Calculated properties

a photodiode's simulation (drift-diffusion, with HSE06's gap and AMSET on r2SCAN's bands) run on sodium cadmium indium sulfide (NaCd₂InS₄) (space group Cm, no. 8) finished: saturation current density J_sat = 757.0 A/cm², quantum efficiency under 213 nm illumination = 100 %
a photodiode's simulation (drift-diffusion, with HSE06's gap and carriers and r2SCAN+rVV10's spectrum) run on cadmium zinc telluride (Cd₂ZnTe₃) (space group Imm2, no. 44) (remark: for evenly absorbed light, since the calculation absorbs none) finished: saturation current density J_sat = 902.9 A/cm²